Formula  System  Theory  Remark  Segregation energy from a substitutional site in bulk NiAl (negative if bound) [eV]
P in place of Al at the Σ = 9 (221) symmetric tilt grain boundary (tilt axis [1-10]) in CsCl-type NiAl  Al-site substitution at the site of greatest compression, GB area per solute 0.74 nm²  r2SCAN meta-GGA  not checked against measurements  -0.04